[HSEsol] wurtzite ZnO, technetium-on-zinc substitution, lowest-energy configuration for each charge state (remark: the spin is unsure; not checked against measurements): relaxation volume of the defect with charge +2, electron chemical potential at the VBM = 10.3 Å³, relaxation volume for q = +2, E_F at the CBM = 15.0 Å³, gradient of formation energy against tensile biaxial strain, (001) plane, charge +2, p-type limit (E_F at VBM) = -183 meV/%, strain sensitivity of the defect formation energy under [100] uniaxial tensile stress, signed minimum over orientations (q = +2, Fermi level at VBM) = -53 meV/%, upper limit over orientations of the formation energy vs. tensile strain slope, uniaxial stress along [100], charge +2, Fermi energy at the valence band edge = -45 meV/%
[r²SCAN molecular dynamics] single-layer WSe2, one impact of a neutral 25 eV Kr atom, normal impact, line of incidence missing the top Se by 0.51 Å and the W 1.7 Å below the top by 1.48 Å, substrate at 0 K, z measured downward from the highest host atom, z < 0 above (remark: one trajectory, not a mean): projectile depth at 73.6 fs = -1.19 Å, projectile depth at 107 fs = -1.71 Å, projectile depth at 135.2 fs = -2.36 Å, projectile depth at 161.4 fs = -3.01 Å, projectile depth at 187.3 fs = -3.65 Å